Calculated properties

compound; symmetry; system; method; remark; result
amorphous In-Ga-Zn-O (In:Ga:Zn = 1:2:1); -; "interstitial H (charge 0; as H on metal; nearest metals Ga at 1.7 Å, Ga at 2.7 Å, In at 2.9 Å, Ga at 3.0 Å and Ga at 3.1 Å)"; HSE06 on r2SCAN geometries; "not checked against measurements; a learned potential made the glass; this form is never the stable one in HSE06"; "standard deviation of the whole ESR pattern from In, Ga and H hyperfine splittings 21.6 mT; standard deviation of the whole ESR pattern from In, Ga and H hyperfine splittings (without the nucleus that adds most) 12.4 mT; participation ratio of the spin (as a share of a cell of about 170 atoms) 0.026"
the gas-phase dissociative ionization e⁻ + CuCl(NCMe) → CuCl + MeCN⁺ + 2 e⁻; -; NCMe: acetonitrile; B2GP-PLYP-D3(BJ)//ωB97X-D3(BJ); not checked against measurements; thermochemical threshold energy at 0 K 13.96 eV
LuAl2; Fd-3m, #227; Lu_Al–Al_i defect pair, lowest such form found; r2SCAN + dilute-defect thermodynamics; not checked against measurements; "effective (Arrhenius) formation energy at 300 °C (stoichiometric crystal) 4.99 eV; effective (Arrhenius) formation energy at 300 °C (0.2 at.% excess Al) 6.13 eV; effective (Arrhenius) formation energy at 300 °C (0.2 at.% excess Lu) 3.85 eV"
clean copper (111) versus OH-terminated amorphous HfO2 (6.7 OH/nm²); -; "initial uptake of bis(cyclopentadienyl)dimethylhafnium after the inhibitor bis(dimethylamino)dimethylsilane (100 Pa; a layer with a one-molecule gap in each cell wherever it stays), precursor at 10 Pa"; transition-state theory on optB88-vdW//r2SCAN+rVV10 (no better than guessing on published processes); "r2SCAN+rVV10 missed its lab check on sticking probabilities; first steps on ideal surfaces, not a film's selectivity; one patch of a glass that a learned potential made; the limits are for a further step that takes 1 s or no time; this approach missed its lab check on selectivity; uptake on Cu(111) may be too high; uptake on HfO2 is rough"; "lower limit of log10 of the uptake rate on Cu(111) over that on HfO2 (150 °C) -11.8; lower limit of log10 of the uptake rate on Cu(111) over that on HfO2 (250 °C) -6.2; lower limit of log10 of the uptake rate on Cu(111) over that on HfO2 (350 °C) -5.0; upper limit of log10 of the uptake rate on Cu(111) over that on HfO2 (150 °C) -1.9; upper limit of log10 of the uptake rate on Cu(111) over that on HfO2 (250 °C) -1.3; upper limit of log10 of the uptake rate on Cu(111) over that on HfO2 (350 °C) -0.9"
amorphous In-Ga-Zn oxide (In:Ga:Zn = 2:1:1); -; "O atom (bonded to 3 In and 1 Zn; 3.26 Å from the defect) at interstitial H (charge -1; as a hydroxyl; nearest metals Zn at 2.1 Å, Zn at 2.3 Å, Ga at 2.3 Å, In at 2.7 Å and In at 3.0 Å)"; LAK on r2SCAN geometries; "such values missed their lab check; a learned potential made the glass; it may ionize in a larger cell; metals trap two of the electrons, and in HSE06 such forms are almost never as stable as charge +1"; quadrupole coupling C_Q of ¹⁷O 3.50 MHz
SiH(NMe2)3 adsorbed on Si(100)-(2×1), with one Cl on each dimer atom; -; coverage 0.85 per nm², intact; r2SCAN+rVV10; "not checked against measurements; the gap nearly closes, so it's sensitive to the cell and method"; adsorption energy (negative if bound) -0.51 eV
rock-salt MgO; -; P atom occupying an O lattice site, charge +2, spin 1/2, about C2 symmetry, nucleus: Mg with 5 O at 1.93 to 2.18 Å and 1 P at 2.41 Å, 2.41 Å from the atom with the most spin, mean of 2 alike; hybrid DFT (HSE06); "this charge is never the stable one; the isotropic part lacks core polarization"; "principal ²⁵Mg hyperfine value (smallest in size) -7.07 MHz; principal ²⁵Mg hyperfine value (middle in size) -7.08 MHz; principal ²⁵Mg hyperfine value (largest in size) -13.2 MHz"
N2H4 adsorbed on Ru(0001) precovered with 2.5 acac per nm²; -; 1.59 nm² cell, acac: acetylacetonate; rev-vdW-DF2; -; "shortest bond from adsorbate N to surface Ru 2.13 Å; longest N-H bond length within the adsorbate 1.04 Å; N-N bond length within the adsorbate 1.46 Å"
reaction Ir(MeCp)(chd)* + O* → Ir(cyclo[C(CH2)CHCHCHCH])(chd)* + OH* on Ir(211); -; chd: 1,3-cyclohexadiene; harmonic transition-state theory on optB88-vdW//rev-vdW-DF2; "the same calculation in rev-vdW-DF2 missed its lab check on barriers; a pose with a barely broken bond is lower"; log10 of the backward rate constant in s⁻¹ (300 °C, per site at unit coverages) -12.3
gaseous TaCl2(NH2); -; name: amidodichlorotantalum; ωB97M-V//ωB97X-D3(BJ); "a ground state's spin is unsure; spin-contaminated"; "Ta 5d share of the orbital emptied by vertical ionization 71 %; Ta 6s share of the orbital emptied by vertical ionization 25 %; root-mean-square radius of the orbital emptied by vertical ionization 1.5 Å"
clean W(110); -; "reaction Hf(NMe2)4 → C8H23HfN4* + H* (by C-H scission; Hf(NMe2)4 = tetrakis(dimethylamido)hafnium) at a full inhibitor layer of ethanol (bound by EtOH → C2H5O* + ½ H2; 6.7 per nm²), 1.48 nm² cell, gas at 10 Pa"; transition-state theory on r2SCAN+rVV10; "not checked against measurements; an unconfirmed saddle; the inhibitors move aside, over an unknown barrier; with estimated vibrations"; "Arrhenius activation energy of the reaction from the adsorbed state (250 °C) 1.97 eV; log10 of the prefactor of the reaction from the adsorbed state in s⁻¹ (250 °C) 8.5; log10 of the rate constant of the reaction from the adsorbed state in s⁻¹ (250 °C) -10.5; log10 of the reaction probability per collision (250 °C) -23.6"
dissociative electron attachment to gas-phase HfHCl2 yielding HfHCl⁻ + Cl; -; -; PBE0-D3(BJ)//ωB97X-D3(BJ); not checked against measurements; thermochemical threshold energy at 0 K 4.48 eV
amorphous Si3N4 with 4.3 NH2 and 4.3 NH per nm²; -; reaction CF3COOH → C2O2F3* + H*, 1.16 nm² cell; r2SCAN+rVV10; "not checked against measurements; its edge-sharing tetrahedra may be unusually reactive; one patch of a glass that a learned potential made; the slab has a lower form"; reaction energy (from the separated reactants to the adsorbed products) -1.43 eV
MoI3 adsorbate on Mo(110); -; -; detailed balance with unit sticking on rev-vdW-DF2; "this method missed its lab check on binding energies; a bond is so stretched that an adsorbate may be little more than its pieces; some starts fell apart, so it may be short-lived"; "log10 of the desorption rate constant in s⁻¹ (200 °C) -57.1; log10 of the desorption rate constant in s⁻¹ (300 °C) -43.9; log10 of the desorption rate constant in s⁻¹ (400 °C) -34.7"
TiAlN2; I41/amd; F trapped at a vacancy of N, F next to 3 Al and 3 Ti; RPBE on rescaled r2SCAN geometries; not checked against measurements; "binding energy of interstitial F to the vacancy (positive if they attract, without zero-point energy) 5.20 eV; binding energy of interstitial F to the vacancy (positive if they attract, with zero-point energy from r2SCAN) 5.22 eV"
hydroxylated monoclinic HfO2(-111), with 2.3 terminal OH and 2.3 bridging OH per nm²; -; "surface Hf atom (bonded to 6 O, and to Cl of the adsorbate; 1.9 Å below the adsorbate-free surface's top heavy atom) beside intact adsorbed Cl2, coverage 0.76 per nm²"; r2SCAN on r2SCAN+rVV10 geometries; -; "Bader charge of Hf (ground state) 2.63 e; Bader charge of Hf (with the core hole, counting its charge) 2.76 e"
amorphous InGaZnO4; -; "O atom (bonded to 1 In, 2 Ga and 1 Zn; 2.64 Å from the defect) at an O vacancy holding two H (charge 0; as two H on metals; the missing O was bonded to 2 Ga and 1 Zn; nearest metals Ga at 1.7 Å, Ga at 1.9 Å, Zn at 2.0 Å, Zn at 3.8 Å and In at 3.9 Å)"; DFT (r2SCAN); "such values missed their lab check; a learned potential made the glass"; "quadrupole coupling C_Q of ¹⁷O 3.19 MHz; field-gradient asymmetry η 0.39"
bixbyite In2O3; -; Ni atom occupying an In lattice site, on the In site with 6 O neighbours at a mean 2.18 Å, net spin 0 μB at charge +1 and 1 μB at charge 0; DD-r2SCAN; "a lower electronic state was found; the host also self-traps holes; such barriers missed their lab check, and real ones can be far lower"; "classical capture barrier from the configuration-coordinate curves (hole capture at charge 0) 0.00 eV; Marcus capture barrier (hole capture at charge 0) 0.00 eV"
reaction CH3O* → CH3* + O* on Si-terminated ZrSi2(021) (axes c < a < b); -; -; rev-vdW-DF2; this method missed its lab check; activation barrier from the adsorbed reactant 1.55 eV
amorphous Al2O3 with 7.2 OH/nm²; -; phenol adsorbed, 1.11 nm² cell, gas at 10 Pa; transition-state theory on r2SCAN+rVV10; "not checked against measurements; includes a surface proton's move; one patch of a glass that a learned potential made; the slab has a lower form"; log10 of the equilibrium fractional coverage by the intact molecule, ignoring reactions (250 °C) -1.8
bare TiN(100); -; "reaction SiMe3Cl → C3H8ClSi* + H* (by C-H scission, with the H going to the surface's N; SiMe3Cl = chlorotrimethylsilane), 1.16 nm² cell"; r2SCAN+rVV10; its electronic state is in doubt; "H-N distance at the transition state (a bond that the reaction forms) 1.26 Å; C-H distance at the transition state (a bond that the reaction breaks) 1.53 Å; lower bound on the transition state's imaginary frequency 1246 cm-1"
Al(acac)(CH3)2 adsorbed on Rh(111); -; acac: acetylacetonate; r2SCAN+rVV10//rev-vdW-DF2; "the same calculation in rev-vdW-DF2 missed its lab check on binding energies; a bond is so stretched that an adsorbate may be little more than its pieces; some starts fell apart, so it may be short-lived; the slab's lower magnetic state isn't used"; "harmonic free energy of adsorption at 10 Pa (200 °C) -1.21 eV; harmonic free energy of adsorption at 10 Pa (300 °C) -0.87 eV; harmonic free energy of adsorption at 10 Pa (400 °C) -0.53 eV"
substitutional Cu at the Si site 5.0 Å below the Ni/Si-terminated NiSi(010) surface; -; axes b < a < c; RPBE on rescaled rev-vdW-DF2 geometries; the same calculation in rev-vdW-DF2 missed its lab check on pure metals; substitution energy (Cu taken from solid Cu, Si returned to solid Si) 1.18 eV
amorphous SiO2 with 4.1 OH/nm²; -; "reaction O-H* + Ru(acac)3 → O-Ru(acac)2* + Hacac (Ru(acac)3 = tris(acetylacetonato)ruthenium) at a full inhibitor layer of bis(dimethylamino)dimethylsilane (bound by SiMe2(NMe2)2 + H* → SiC4H12N* + C2H7N; 2.1 per nm²), less one molecule per cell,, 1.45 nm² cell"; HSE06-D3(BJ)//r2SCAN+rVV10; "not checked against measurements; one patch of a glass that a learned potential made; the reference layer relaxed to a lower form; the slab has a lower form"; "transition-state energy (relative to the separated reactants) 0.00 eV; activation barrier (from the adsorbed state) 1.33 eV; reaction energy (from the separated reactants to the adsorbed products) -0.57 eV; reaction energy (from the separated reactants to the separated products) 0.50 eV"